Simulation summary

Within r²SCAN+U+rVV10, Fe(CO3)(O2) [P1, #1] is found to have a distance to the next valence band of its spin of 0.10 eV.